r²SCAN+rVV10 gives As2CuMn2O8 (No. 2) a net magnetization of 0.85 μ_B/atom.